## trigonal Hg2Zn4Se3Te3 [P3m1]
SevenNet-l3i5 (machine-learned potential) results
remark: without LO-TO splitting
top zone-centre optical mode: 192 cm-1

## CdZnCl4, sheet, +3% biaxial strain in its plane
PET-MAD-S 1.6 (machine-learned potential) results
ΔE vs. the undeformed cell: 10.61 meV atom⁻¹
average in-plane stress σ2D (+ tensile, − compressive): 1.346 N/m

## tetragonal HfTa2Fe [P4/mmm]
DFT (LDA) results
formation energy: -0.07 eV/atom

## orthorhombic Co5Pd [Amm2], +3% biaxial strain in (001), no Poisson relaxation
AM05 results
DOS within ~0.4 eV of EF: 1.042 states/eV per atom
spin polarization P close to the Fermi level: -66.43 %
maximum local spin moment: 1.758 μB